CuTe, free-standing 2D crystal
functional: r²SCAN+D4
DOS near EF (about ±0.4 eV): 0.339 states/eV per atom

tetragonal Al₄Ba in I4/mmm
functional: GGA-PBEsol
DOS near EF (about ±0.4 eV): 0.287 states/eV per atom

rhombohedral CNNbV in R3m, Cl-on-C substitution (Cl_{C}), 1 in 7
functional: AM05
DOS near EF (about ±0.4 eV): 0.576 states/eV per atom

TaP2 in I4/mmm, neutral Ta-on-P antisite, 27-atom cell
functional: GGA-PBE
DOS near EF (about ±0.4 eV): 0.422 states/eV per atom